TaAs₂ in I4/mmm
functional: PBE+D3(BJ)
formation energy: -0.3 eV atom⁻¹